First-principles data

TaMoS<sub>2</sub>Se<sub>2</sub> (P-6m2, hexagonal) (+3% shear deformation between [11-20] and [1-100]) was studied in PBE+D3(BJ), where its mean NN distance equals 2.486 Å, its shortest Mo–neighbor distance in the first coordination shell equals 2.518 Å and its maximum first-shell bond length around molybdenum equals 2.539 Å.